{"compound": "single Mo adatom on one layer of pseudomorphic Cu on Ir(111)", "method": "RPBE", "remark": "not checked against measurements; the adatom is metastable, as it's lower once it enters or rearranges the surface; it may sink or react before it hops; it's partly embedded in the top layer; the added element's arrangement is assumed", "adatom migration barrier for hopping in the most favorable direction [eV]": 0.857, "E_exch, barrier for swapping with a top-layer atom [eV]": 0.060}